ScCu4Ga3O8 [P2/m, #10], V_O (q = 0) (site 3 of 4), 32 atoms per supercell by BLYP → calculated maximum bandgap in the neighbourhood of the Fermi energy 1.391 eV, calculated ε(lowest unoccupied) − ε(highest occupied) 1.391 eV
Ge9Si5 [Imm2, #44], Al_Ge (site 1 of 9), 1 of 18 replaced by r²SCAN → calculated maximum bandgap in the neighbourhood of the Fermi energy 0.339 eV, calculated ε(lowest unoccupied) − ε(highest occupied) 0.000 eV
Nb2Ru6B [Fm-3m], Ta substituting for Nb, 1 in 8 by GGA-PBEsol → substitution energy -0.2 eV
Ti3InAl2 [P4/mmm], Mo substituting for Ti (next to 8 Al and 4 Ti), 1 in 12 by r²SCAN+SOC → substitution energy 0.4 eV
K2AuCoO4 [Amm2, #38] by SevenNet-0+D3(BJ) (machine-learned potential) (remark: without LO-TO splitting) → highest Γ-point phonon frequency 578 cm^-1
Sr2AgBi [Fm-3m] by HSE06 (remark: doubtful: the gap is so narrow that the bands may be crossed or inverted) → calculated min. direct gap 0.035 eV
(001) Fe2Ni5 surface [C2/c, #15], 12.7 Å thick layer by LDA → magnetization M 1.2 Bohr magnetons per atom
(10-10) Sc3Ir2In3 surface [P-62m, #189], 6.4 Å thick layer by HISS → average DOS within approximately ±0.2 eV of the Fermi level 0.533 states/eV per atom
InSbSeTe2, 2D form by HSEsol → calculated maximum bandgap in the neighbourhood of the Fermi energy 0.987 eV, calculated ε(lowest unoccupied) − ε(highest occupied) 0.987 eV
(11-20) SrCuP surface [P-6m2, #187], 6.1 Å thick layer by HSE06 → calculated band gap 0.9 eV
Ca2GaBi4 [I4/mmm], neutral Ca vacancy, 28-atom cell, from the pure elements by HSE06 (remark: doubtful: it includes the strain energy of another functional's geometry) → E_form 2.4 eV
(001) NbNiB2 surface [Pnma, #62], 12.2 Å thick layer by HSE06 (remark: doubtful: it includes the strain energy of another functional's geometry) → surface formation energy 3.2 J/m2
V3PO7, slab model of the (11-20) surface, slab thickness of about 8 Å, indexed in the ordered cell, V atoms nearest the surface replaced with Mn by HSE06 → magnetization M 0.7 Bohr magnetons per atom
HgZnSSe [Cm, #8] by HSE06 → cell length a 15.08 Å, b lattice parameter 4.095 Å, c lattice constant 7.130 Å, volumetric mass density 6.396 g/cm^3, average nearest-neighbor distance ⟨dNN⟩ 2.459 Å, cell angle beta (conventional cell) 117.2 deg
Hf2Ir [I4/mmm, #139] by GGA-PBEsol (remark: without LO-TO splitting) → highest Γ-point phonon frequency 178 cm^-1
Sn2PtS5Se [Cm, #8], 2D form, 2-layer stack by GGA-PBEsol (remark: doubtful) → ionisation energy 6.0 eV
WMoRu6 [P-3m1, #164], Mo_W (q = 0), 48-atom host supercell, chemical potentials taken from the elemental phases by r²SCAN+SOC → E_form 0.0 eV
Nb5Te4 [I4/m, #87], B_Te, 1 of 12 replaced by rev-vdW-DF2 (remark: doubtful: it includes the strain energy of another functional's geometry) → substitution energy 0.9 eV
6H-zinc monosulfide [P63mc, #186] by HSE06 → calculated maximum bandgap in the neighbourhood of the Fermi energy 3.427 eV, calculated ε(lowest unoccupied) − ε(highest occupied) 3.427 eV [expt.: band gap = 3.84 eV (6H)]
DyAu2In [Fm-3m] by PBEsol+SOC → average DOS within approximately ±0.2 eV of the Fermi level 1.936 states/eV per atom, largest local spin magnetic moment μ_spin 4.538 μB, magnitude of the largest atomic orbital magnetic moment 3.060 μB
Sc5PSe4 [I4/m] by PET-OMAD-S (machine-learned potential) → compression modulus 89 GPa
Ir8Cu [I4/mmm], (100) surface, 4.0 Å film by r²SCAN+SOC → average DOS within approximately ±0.2 eV of the Fermi level 1.236 states/eV per atom
SrTa2V2O11 [Cm], Zr substituting for Ta (site 2 of 2), 1 in 4 by r²SCAN+rVV10 → calculated maximum bandgap in the neighbourhood of the Fermi energy 3.162 eV, calculated ε(lowest unoccupied) − ε(highest occupied) 0.000 eV
InSiTe3 [P-31m, #162], 2D form, 1-layer slab by HSE12s → calculated min. direct gap 1.511 eV